{"compound": "CoNiSi4", "space_group": "P4/mmm, No. 123", "system": "V_Si (q = 0) center, 24-atom cell", "method": "GGA-PBEsol", "average outward displacement of the defect's nearest neighbors [angstrom]": -0.007, "greatest distance moved by any host atom [angstrom]": 0.047}
{"compound": "YIrCoSi2", "space_group": "I-4m2, No. 119", "system": "Y_Co (q = 0) center, 25-atom cell", "method": "GGA-PBE", "average outward displacement of the defect's nearest neighbors [angstrom]": 0.276, "greatest distance moved by any host atom [angstrom]": 0.276}
{"compound": "GaAlP2", "space_group": "P3m1, No. 156", "system": "V_Ga (q = 0) center, 36-atom cell", "method": "GGA-PBE", "average outward displacement of the defect's nearest neighbors [angstrom]": -0.063, "greatest distance moved by any host atom [angstrom]": 0.102}
{"compound": "Mo4S5Se3", "space_group": "P3m1, No. 156", "system": "Se_Mo (q = 0) center (site 4 of 4), 36-atom cell", "method": "PBE+D3(BJ)", "average outward displacement of the defect's nearest neighbors [angstrom]": 0.130, "greatest distance moved by any host atom [angstrom]": 0.207}